When CuAuSn (space group P4/nmm) is calculated with BEEF-vdW, the formation energy per atom is 0.0 eV per atom.

We ran LDA on ZrNiCuAl (space group F-43m) and found that its formation energy per atom is -0.5 eV per atom.

When CoPd2Si6 (space group P-3m1) is calculated with HSE06 (remark: doubtful: it includes the strain energy of another functional's geometry), the formation energy per atom is -0.3 eV per atom.

We ran revTPSS on Ba2ZnH6 (space group P-3m1) and found that its formation energy per atom is -0.4 eV per atom.

We ran r2SCAN on CuTeF6 (space group Fm-3m) and found that its formation energy per atom is -1.9 eV per atom.

We ran SCAN+rVV10 on BaZnBiF (space group P4/nmm) and found that its formation energy per atom is -1.9 eV per atom.

We ran SCAN on Zr2VB4 (space group Immm) (remark: doubtful: it includes the strain energy of another functional's geometry) and found that its formation energy per atom is -0.7 eV per atom.

We ran MS-B86bl on Ag2BiGaO4 (space group P-3m1) and found that its formation energy per atom is -0.7 eV per atom.

We ran PBEsol on Cs2RbK3At6 (space group Cm) and found that its formation energy per atom is -1.5 eV per atom.

When Pt2CuB (space group P-3m1) is calculated with PBEsol, the formation energy per atom is -0.1 eV per atom.

We ran PBEsol on MgTiCu2 (space group P4/mmm) and found that its formation energy per atom is -0.1 eV per atom.

We ran rMS-RPBEl on Ti3MoC3N (space group R3m) (remark: doubtful: it includes the strain energy of another functional's geometry) and found that its formation energy per atom is -0.9 eV per atom.

When TiNb2 (space group Fd-3m) is calculated with SevenNet-l3i5 (machine-learned potential), the formation energy per atom is 0.2 eV per atom.

We ran GAM on Pt2In2Sn (space group P-3m1) and found that its formation energy per atom is -0.4 eV per atom.

When Rh3Zn (space group Pmmm) is calculated with SevenNet-0 (machine-learned potential), the formation energy per atom is -0.1 eV per atom.

We ran HSE06 on La10CuAu (space group I4/mmm) and found that its formation energy per atom is -0.1 eV per atom.

When Ba3Pb2SnS6 (space group C2) is calculated with GAM, the formation energy per atom is -1.1 eV per atom.

We ran mBEEF on Sn4AsI5 (space group C2/m) (remark: doubtful: it includes the strain energy of another functional's geometry) and found that its formation energy per atom is -0.4 eV per atom.

When InGa2Al (space group P4/mmm) is calculated with PBEsol, the formation energy per atom is 0.1 eV per atom.

When BaSrZn2SiSn (space group P3m1) is calculated with r2SCAN, the formation energy per atom is -0.5 eV per atom.

We ran vdW-DF-C09 on Ba2AgAuAs2 (space group P-6m2) and found that its formation energy per atom is -0.9 eV per atom.

We ran HSE06 on CoPt2Cu (space group P4/mmm) and found that its formation energy per atom is -0.4 eV per atom.

When BaAg2SnS2Te2 (space group C2) is calculated with HSE06, the formation energy per atom is -0.8 eV per atom.

We ran HSE06 on ZrNb2Te6 (space group P-31m) (remark: doubtful: it includes the strain energy of another functional's geometry) and found that its formation energy per atom is -0.7 eV per atom.

When LaYCoNiSe6 (space group R3) is calculated with AM05, the formation energy per atom is -1.0 eV per atom.

When Ta2NbGa2 (space group P4/mbm) is calculated with PET-OMAD-S (machine-learned potential), the formation energy per atom is -0.3 eV per atom.

When VPd3Au2 (space group Cmmm) is calculated with optB86b-vdW (remark: not the ground state; doubtful: it includes the strain energy of another functional's geometry), the formation energy per atom is -0.2 eV per atom.

When MoAl (space group Pmma) is calculated with rVV10, the formation energy per atom is -0.1 eV per atom.

When SrAg2Se2 (space group P-3m1) is calculated with r2SCAN, the formation energy per atom is -1.0 eV per atom.

We ran r2SCAN on KLi2P (space group R3m) and found that its formation energy per atom is -0.7 eV per atom.

We ran r2SCAN+SOC on Ba2Ag2Al (space group Immm) and found that its formation energy per atom is -0.3 eV per atom.

We ran r2SCAN on ScAgSe2 (space group P-3m1) and found that its formation energy per atom is -1.3 eV per atom.